{"formula": "baddeleyite-type HfO2", "case": "F-vacancy pair (F_O–V_O), charge 0, spin 1/2, on the O site with 4 Hf at a mean 2.20 Å and the O site with 3 Hf at a mean 2.08 Å, about C1 symmetry, nucleus: Hf with 6 O at 2.04 to 2.25 Å, 3.29 Å from the atom with the most spin", "xc": "DD-PBE0 on HSE06 geometries", "remark": "hardly checked against measurements for such a metal; the orbital term is left out, and may be large; the isotropic part lacks core polarization", "isotropic hyperfine coupling constant of ¹⁷⁷Hf [MHz]": 43.3, "¹⁷⁷Hf anisotropic hyperfine parameter b (A∥ = a + 2b) [MHz]": 4.78}
{"formula": "HfZrO4", "sg": "Pc", "case": "vacancy of Hf next to a vacancy of O, polar orthorhombic phase, Hf and Zr in alternate (001) planes, charge -3, spin 1/2, on the O site with 2 Hf and 1 Zr at a mean 2.11 Å, about C1 symmetry, nucleus: Hf with 7 O at 2.04 to 2.24 Å, 3.4 Å from the atom with the most spin", "xc": "r2SCAN on HSE06 geometries", "remark": "hardly checked against measurements for such a metal; the isotropic part lacks core polarization", "isotropic hyperfine coupling constant of ¹⁷⁷Hf [MHz]": 9.17, "¹⁷⁷Hf anisotropic hyperfine parameter b (A∥ = a + 2b) [MHz]": -0.20}